DFT results

r²SCAN predicts that an O atom (bonded to 3 In; 3.38 Å from the defect) at an O vacancy (charge 0; the missing O was bonded to 2 In and 1 Ga; nearest metals In at 2.2 Å, In at 2.3 Å, Ga at 2.9 Å, In at 3.0 Å and Zn at 3.4 Å) in a-InGaZnO (In:Ga:Zn = 2:3:1) (remark: not checked against measurements; a learned potential made the glass; it may ionize in a larger cell; with the core hole its sign may differ) has an initial-state oxygen 1s core-electron binding energy minus its mean value in the film without defects of -0.15 eV and an initial-state O 1s core-level binding energy shift relative to the same atom in the defect-free structure of -0.07 eV.
LAK with a full core hole on r2SCAN geometries predicts that an O atom (of a hydroxyl; neighbours Zn at 1.96 Å (which has 4 O), Zn at 2.01 Å (4 O), In at 2.36 Å (5 O); H at 0.980 Å; 0.98 Å from the defect) at interstitial H (charge +1; as a hydroxyl; nearest metals Zn at 2.3 Å, Zn at 2.4 Å, Zn at 2.5 Å, Zn at 2.6 Å and In at 2.7 Å) in a-InGaZnO (In:Ga:Zn = 1:1:4) (broadening width 1 eV, energies corrected to reproduce the experimental peak in ZnO) (remark: such values missed their lab check; a learned potential made the glass) has an O K-edge onset energy (σ = 0.25 Mb) of 533.96 eV, a center of gravity of the O K-edge absorption from 528 to 548 eV of 539.26 eV, an O K-edge XAS peak position (1st of 2 peaks) of 537.1 eV and an O K-edge NEXAFS peak energy (2nd peak out of 2) of 544.8 eV.
r²SCAN gives an O atom (bonded to 3 In; 3.10 Å from the defect) at interstitial H (charge -1; as H on metal; nearest metals In at 1.9 Å, In at 2.1 Å, In at 3.0 Å, Zn at 3.3 Å and Ga at 3.6 Å) in amorphous In-Ga-Zn oxide (In:Ga:Zn = 4:2:3) (remark: not checked against measurements; a learned potential made the glass; usually not the lowest form at this charge; without the cell's charged background, about 0.2 eV higher per unit of positive charge; with the core hole its sign may differ) an initial-state oxygen 1s core-electron binding energy minus its mean value in the film without defects of -0.73 eV and an initial-state O 1s core-level binding energy shift relative to the same atom in the defect-free structure of -0.13 eV.
LC-ωPBE-D3(BJ)/SMD//B3LYP-D4 gives the H$_3$PO$_4$-assisted Si(NHSiH$_3$)F$_2$-NHSiH$_3$ + H2O reaction (aqueous Si–N cleavage, silicon nitride cluster model) (3 additional explicit water molecules, 1 M etchant, associative mechanism) (remark: this method missed its lab check; in ωB97M-V/SMD it lies below a neighboring minimum, so is no barrier from that side) a Gibbs energy of the hydrogen-transfer transition state TS5 referenced to infinitely separated reactants at 25 °C of -39.5 kJ/mol.
B2GP-PLYP-D3(BJ)//ωB97X-D3(BJ) predicts that the gas-phase dissociation Cu(acac)(PH3) → Cu(PH3) + acac (acac: acetylacetonato) (remark: not checked against measurements) has a D_0 of 4.54 eV.
r2SCAN + T-matrix and Boltzmann transport gives substitutional Hf ($\mathrm{Hf_{C}}$) in cubic diamond (C) (defect charge q = 0, n$_{def}$ = 1 × 10^20 cm^-3, T = 300 K, RTA solution) (remark: this method missed its lab check) a cut-off frequency below which phonon modes account for 50% of the lattice heat conduction of 14 THz and a MFP at the 50% point of the phonon thermal conductivity accumulation function of 98 nm.
HSE06 on r2SCAN geometries predicts that an In atom (bonded to 6 O; 3.38 Å from the defect) at an O vacancy (charge +2; the missing O was bonded to 2 In and 1 Zn; nearest metals In at 2.1 Å, Zn at 2.2 Å, In at 2.6 Å, In at 3.3 Å and In at 3.4 Å) in a-InGaZnO (In:Ga:Zn = 10:1:1) (remark: such values missed their lab check, which had only other elements; a learned potential made the glass) has a nuclear quadrupole interaction constant C_Q(¹¹⁵In) of -284 MHz.
HSE06 on r2SCAN+rVV10 geometries gives AlN (wurtzite), Sc content 29.2% of cation sites (no applied stress, one quasirandom Al$_{34}$Sc$_{14}$N$_{48}$ supercell, single-domain homogeneous reversal by way of the h-BN-type structure) a theoretical VBM–CBM gap (at the transition state) of 2.92 eV.